Simulation summary

crystal  system  functional  remark  result
reaction Rh(acac)(cod)* → Rh(cyclo[CCH2CH2CHCHCH2CH2CH])(acac)* + H* on Rh(211) precovered with 11.2 B per nm²  1.78 nm² cell, acac: acetylacetonate, cod: 1,5-cyclooctadiene  rev-vdW-DF2  this method missed its lab check on clean surfaces' barriers; the surface itself rearranges  forward barrier Ea,fwd, referenced to the adsorbed reactant 0.53 eV
reaction Mo((CH3)3CN)2(N(CH3)2)2* → Mo((CH3)3CN)2(N(CH3)2)* + N(CH3)2* on Mo(110) precovered with 2.3 (CH3)3CN per nm²  periodic surface cell of 1.75 square nanometres  optB88-vdW//rev-vdW-DF2  the same calculation in rev-vdW-DF2 missed its lab check on clean surfaces' barriers  forward barrier Ea,fwd, referenced to the adsorbed reactant 0.52 eV; apparent activation energy relative to the gas-phase reactant -1.45 eV; TS energy shift, covered minus clean surface, gas-referenced 2.56 eV
Al(CH2CHCH2)I2(a) → AlI2(a) + CH2CHCH2(a) at the Al-terminated NiAl(100) surface  -  r2SCAN+rVV10//rev-vdW-DF2  the same calculation in rev-vdW-DF2 missed its lab check  forward barrier Ea,fwd, referenced to the adsorbed reactant 0.41 eV; apparent activation energy relative to the gas-phase reactant -3.52 eV
reaction Ir(EtCp)(chd)* → Ir(chd)* + (EtCp)* on Ir(111) precovered with 3.7 NH per nm²  1.61 nm² cell, chd: 1,3-cyclohexadiene  optB88-vdW//rev-vdW-DF2  the same calculation in rev-vdW-DF2 missed its lab check on clean surfaces' barriers; the layer has a lower arrangement that the search missed; the search may have missed a lower arrangement of the layer; DFT didn't follow the whole path; the saddle is mainly another motion than the bond's breaking  forward barrier Ea,fwd, referenced to the adsorbed reactant 1.26 eV
reaction CH3OH* → CH3* + OH* on Ru(10-15) precovered with 2.4 Me-amd per nm²  1.69 nm² cell, Me-amd: N,N'-dimethylacetamidinate  rev-vdW-DF2  this method missed its lab check on clean surfaces' barriers  forward barrier Ea,fwd, referenced to the adsorbed reactant 1.46 eV; reverse activation barrier from the separately adsorbed products 2.30 eV; apparent activation energy relative to the gas-phase reactant 0.77 eV
reaction Hf(NH3)Cp2* → Hf(NH3)(Cp)* + (Cp)* on Hf/N-terminated HfN(100)  -  optB88-vdW//rev-vdW-DF2  the same calculation in rev-vdW-DF2 missed its lab check; the barrier may be far too high, as the path may not begin at the reactant's lowest pose  forward barrier Ea,fwd, referenced to the adsorbed reactant 0.56 eV